1. diffusion of the pair of substitutional Cl and a vacancy on Ru sites along the coincidence interface of RuAl(110) with Ti-terminated TiN(111), 13:21 lattice match, 11.3° rotation, strains of 1.7% and -1.2% in TiN: r²SCAN (remark: this method missed its lab check; an idealized interface; a path might leave an antisite behind) activation energy for migration along [001] 4.14 eV, activation energy for migration along [1-10] 4.14 eV, lowest-direction migration energy relative to bulk 1.85 eV, migration barrier in the easiest direction minus the bulk's, plus the segregation energy -0.25 eV